Calculated properties

AlN(10-10) slab with 1.1 HF per nm² adsorbed on its originally bare surface, reaction HF(g) → HF(surface, split or whole), cell area 0.93 nm² by rev-vdW-DF2//r²SCAN+rVV10 (remark: not checked against measurements) => mean reaction energy (from zero up to this coverage) -3.42 eV